With r²SCAN+rVV10, we obtain for O'-form P<sub>2</sub>O<sub>5</sub> a one-dimensional rms displacement of P atoms at 0 K of 0.041 Å and a one-dimensional rms displacement of O atoms at 0 K of 0.058 Å.
With r²SCAN+rVV10, we obtain for Tl<sub>2</sub>ZrS<sub>3</sub> in P2<sub>1</sub>/m (temperature: 300 K) a phonon thermal conductivity along the a axis of 0.62 W/mK, a lattice contribution to the b-axis thermal conductivity of 1.8 W/mK and a κ<sub>L</sub> along c of 0.55 W/mK.
With r2SCAN, we obtain for CuGeO<sub>3</sub> in P2<sub>1</sub>/c an average on-site harmonic force constant for copper of 221 N/m, an average on-site harmonic force constant for germanium of 446 N/m and an average on-site harmonic force constant for oxygen of 260 N/m.
Calculations on holes in ScAlCO in R-3m with r²SCAN+SOC (remark: The undoped crystal's own electrons and holes change the coefficient by 10 μV/K or more up to 10¹⁸ per cm³ at 600 K and up to 10¹⁹ at 900 K, and the second set's often at heavier doping and lower temperature too. Those values hang on the gap, and on giving electrons and holes the same relaxation time. r2SCAN usually makes a gap too narrow. HSE06 gives these bands a gap of 1.18 eV) yield a thermopower at 300 K for a doping level of 1e+18 cm⁻³ of 547 μV K⁻¹, a thermopower at 300 K for a doping level of 1e+19 cm⁻³ of 350 μV K⁻¹, a thermopower at 300 K for a doping level of 1e+20 cm⁻³ of 156 μV K⁻¹ and a thermopower at 300 K for a doping level of 1e+21 cm⁻³ of 23 μV K⁻¹.
With r²SCAN+SOC, we obtain for CdZn<sub>3</sub>Te<sub>4</sub> in P-43m a S<sub>undoped</sub>(900 K) with DOS scattering of -738 μV K⁻¹.
With r2SCAN, we obtain for BeGeN<sub>2</sub> in I-42d (temperature: 600 K) a phonon frequency at which cumulative κ<sub>lat</sub> reaches 50% of the total of 122 cm-1 and a phonon frequency at which cumulative κ<sub>lat</sub> reaches 90% of the total of 269 cm-1.
Calculations on CuGaTeS in Cc (temperature: 600 K) with r2SCAN yield a percentage ratio of third-order to harmonic forces under classical thermal sampling of 29, a percentage share of four-phonon interactions in the scattering of heat-conducting phonons of 21 and a percentage contribution of tunneling to thermal conductivity of 4.
With HSE06+SOC, we obtain for holes in BeZnGe2As4 in I-4 a thermopower at 900 K for a doping level of 1e+18 cm⁻³ of 614 μV K⁻¹, a thermopower at 900 K for a doping level of 1e+19 cm⁻³ of 418 μV K⁻¹, a thermopower at 900 K for a doping level of 1e+20 cm⁻³ of 234 μV K⁻¹ and a thermopower at 900 K for a doping level of 1e+21 cm⁻³ of 99 μV K⁻¹.
Calculations on Zr<sub>2</sub>Pd<sub>2</sub>InBi in I-42d with r2SCAN yield a phonon contribution to the Helmholtz free energy (T = 50 K) of 26 meV/atom, a phonon contribution to the Helmholtz free energy (T = 100 K) of 21 meV/atom, a phonon contribution to the Helmholtz free energy (T = 200 K) of 0.0 meV/atom, a phonon contribution to the Helmholtz free energy (T = 298 K) of -33 meV/atom, a phonon contribution to the Helmholtz free energy (T = 600 K) of -178 meV/atom and a phonon contribution to the Helmholtz free energy (T = 1000 K) of -429 meV/atom.
Calculations on ZnBe<sub>2</sub>S<sub>3</sub> in Fdd2 with r2SCAN (remark: signs depend on the cell's orientation) yield a Pockels coefficient r<sub>13</sub> of 0.50 pm/V, a Pockels coefficient r<sub>23</sub> of -0.48 pm/V, a Pockels coefficient r<sub>42</sub> of -0.45 pm/V, a Pockels coefficient r<sub>51</sub> of 0.40 pm/V and a Pockels coefficient r<sub>33</sub> of -0.04 pm/V.
With r²SCAN+SOC, we obtain for holes in Na<sub>2</sub>Cd<sub>3</sub>(P<sub>2</sub>O<sub>7</sub>)<sub>2</sub> in P-1 (remark: The holes are so heavy that they may hop rather than move in bands, which the calculation assumes) a thermopower at 300 K for a doping level of 1e+18 cm⁻³ of 720 μV K⁻¹, a thermopower at 300 K for a doping level of 1e+19 cm⁻³ of 521 μV K⁻¹, a thermopower at 300 K for a doping level of 1e+20 cm⁻³ of 324 μV K⁻¹ and a thermopower at 300 K for a doping level of 1e+21 cm⁻³ of 131 μV K⁻¹.
With r2SCAN, we obtain for Zn<sub>3</sub>BeSe<sub>4</sub> in P-43m a CBM shift per unit temperature at 300 K excluding lattice expansion of -0.21 meV/K, a fixed-lattice zero-point renormalisation of the conduction band edge of -33 meV and a conduction band edge shift at 300 K (fixed lattice) of -79 meV.